Computed values

crystal; symmetry; system; method; remark; ⁶⁹Ga isotropic hyperfine coupling [MHz]; b(⁶⁹Ga) (axial hf term, A∥ = a + 2b) [MHz]
monoclinic Ga2O3; -; germanium replacing gallium neighboring zinc replacing gallium (Ge_{Ga}–Zn_{Ga}), charge +1, spin 1/2, on the Ga site with 4 O at a mean 1.84 Å and the Ga site with 4 O at a mean 1.84 Å, about C1 symmetry, nucleus: Ga with 6 O at 1.93 to 2.07 Å, 2.03 Å from the atom with the most spin; PBEsol on HSE06 geometries; the isotropic part lacks core polarization; -42.1; -0.24
wurtzite GaN; P63mc; Cd on Ga's site next to Cd on Ga's site, charge -1, spin 1/2, about Cs symmetry, nucleus: Ga with 4 N at 1.89 to 1.95 Å, 1.89 Å from the atom with the most spin, mean of 2 alike; HSE06; the isotropic part lacks core polarization; -82.4; -1.45
zinc-blende GaP; F-43m; N on P's site next to a vacancy of P, charge 0, spin 1/2, about C1 symmetry, nucleus: Ga with 4 P at 2.36 to 2.37 Å, 3.93 Å from the atom with the most spin; DD-PBE0 on HSE06 geometries; "this charge is never the stable one; the isotropic part lacks core polarization"; 80.8; 4.31
InGaZnO4; P2/m; substitutional technetium impurity at the gallium site, Ga and Zn ordered in rows, charge 0, spin 2, about Cs symmetry, nucleus: Ga with 5 O at 1.91 to 2.02 Å, 3.15 Å from the atom with the most spin; HSE06; the isotropic part lacks core polarization; 23.6; 0.93
cubic GaAs; -; antisite arsenic on the gallium sublattice neighboring boron replacing gallium (As_{Ga}–B_{Ga}), charge +1, spin 1/2, about Cs symmetry, nucleus: Ga with 4 As at 2.45 to 2.49 Å, 5.72 Å from the atom with the most spin; DD-PBE0 on HSE06 geometries; the isotropic part lacks core polarization; 112; 4.97